At the optB88-vdW//rev-vdW-DF2 level, the reaction Ru(C6H6)(chd)* → Ru(cyclo[CCHCHCHCHCH])(chd)* + H* on Ru(0001) precovered with 1.3 C6H6 per nm² (1.59 nm² cell, chd: 1,3-cyclohexadiene) (remark: the same calculation in rev-vdW-DF2 missed its lab check on clean surfaces' barriers; the barrier may be too high, as the path starts above the reactants' lowest state; the clean surface's cell may differ in width) shows a change in apparent activation energy relative to the clean surface, both measured from the gas phase of 0.38 eV.